Calculated properties

* cubic Rb$_{3}$RhH$_{6}$ (Fm-3m, #225): DFT-r2SCAN mean atomic volume 16.4 Å^3/atom
* orthorhombic Ba$_{3}$P$_{4}$ (Fdd2, #43): r²SCAN+rVV10 electron density-of-states effective mass 0.87 m₀, smallest principal value of the conduction-band effective mass tensor 0.59 m₀, electron effective mass in the heaviest direction 1.17 m₀, splitting between the lowest and next conduction bands at the conduction band minimum 0.26 eV, density of states effective mass of holes m$_{dh}$ 0.91 m₀, effective hole mass m$_{h}$* along the direction of smallest mass 0.86 m₀
* tetragonal WOI$_{4}$ (I4/m, #87): r²SCAN+rVV10 mean atomic volume 30.9 Å^3/atom
* rhombohedral Zn$_{2}$GaSbO$_{6}$ (R3, #146): DFT-HSE06 mean atomic volume 10.4 Å^3/atom
* orthorhombic BaI$_{4}$ (Cmcm, #63): r²SCAN+rVV10 mean atomic volume 42.6 Å^3/atom
* tetragonal BeSiAs$_{2}$ (P-4m2, #115): DFT-r2SCAN magnetic moment 0.00 μ_B/atom
* tetragonal CdZnGeSe$_{4}$ (I-4, #82): r²SCAN+rVV10 calculated density 5.36 g/cm3, energy relative to competing phases 20 meV atom⁻¹, cohesive energy 3.11 eV/atom
* CaPdAg (Pnma): DFT-r2SCAN mean atomic volume 21.1 Å^3/atom
* hexagonal YbCuSn (P6$_{3}$mc, #186): DFT-r2SCAN calculated density 9.14 g/cm3, energy relative to competing phases 28 meV atom⁻¹, cohesive energy 3.59 eV/atom, N(E$_{F}$) 1.67 per eV per atom
* Ag3CuBr4 (P-43m): DFT-HSE06 computed lowest direct bandgap 2.11 eV
* As8O11 (P1): DFT-r2SCAN heat of formation -1.17 eV/atom
* rhombohedral TlBiO$_{2}$ (R-3m, #166): DFT-r2SCAN magnetic moment 0.00 μ_B/atom
* orthorhombic Ag$_{2}$TiOF$_{4}$ (Pnma, #62): DFT-HSE06 computed lowest direct bandgap 3.85 eV
* monoclinic Cs$_{2}$AgAuS$_{2}$ (C2/m, #12): r²SCAN+rVV10 heat of formation -0.85 eV/atom
* LiAgMgS2 (P3m1): r²SCAN, averaged at 300 K mean hole effective mass m$_{h}$* 1.31 m₀
* AgC4N3 (P21/m): DFT-HSE06 computed lowest direct bandgap 3.59 eV
* hexagonal V$_{2}$AlB$_{2}$ (P-6m2, #187): DFT-PBE mean atomic volume 10.8 Å^3/atom
* inverse perovskite Ca3TlN: DFT-PBE mean atomic volume 24.2 Å^3/atom
* trigonal CsInSiF$_{6}$ (P3m1, #156): the Bethe-Salpeter equation (on r²SCAN's bands) S$_{1}$ exciton binding energy (BSE) 1.669 eV, energy of the first bright exciton relative to the lowest singlet exciton 0.000 meV, splitting between the lowest singlet and the first non-dark singlet 0.000 meV, total oscillator strength of the first bright excitonic transition 4.46 per nm³, oscillator strength of the first bright exciton along its strongest polarization direction 13.4 per nm³, ΔE$_{ST}$ 1979.0 meV
* K3Cu2AuAs2 (C2/m): r²SCAN+rVV10 computed band-gap energy 1.11 eV
* rhombohedral Li$_{4}$SrP$_{2}$ (R-3m, #166), temperature: 600, bands: hse06, doping: 20: Boltzmann transport at a constant relaxation time (r²SCAN's bands fitted to HSE06's, with spin-orbit coupling) constant-relaxation-time thermoelectric power for 10²⁰ electrons/cm³ at 600 K -225 uV/K, inertial (conductivity) effective mass at 600 K with 10²⁰ electrons/cm³ 0.47 m₀, n-type Fermi surface complexity factor N$_{v}$*K* at 10²⁰ cm⁻³ and 600 K 4.5, n-type PF_max (600 K, τ = 10 fs) 36.4 μW/(cm K²), best-axis power factor S²σ at optimal electron doping at 600 K for a relaxation time of 10 fs 49.9 μW/(cm K²), n-type PF_best/PF_worst at 600 K and the optimal doping for the best axis 1.7
* hexagonal BaTaNbO$_{6}$ (P6$_{3}$, #173): DFT-PBEsol mean linear thermal expansion coefficient at 300 K (full QHA, PBEsol) 4.8 10⁻⁶/K, PBEsol thermal expansion mode cancellation ratio −α$_{neg}$/α$_{pos}$ at 300 K 32 %
* Sr3ZnSb2O9 (P-3m1): DFT-r2SCAN hole effective mass in the heaviest direction 4.76 m₀, VB1–VB2 splitting at the VBM 0.00 eV, minimum energy separation to the next conduction band for states near the CBM 4.35 eV, minimum VB1–VB2 splitting over states near the VBM 0.00 eV
* monoclinic Pb$_{2}$WO$_{5}$ (C2/c, #15): DFT-r2SCAN heat of formation -1.83 eV/atom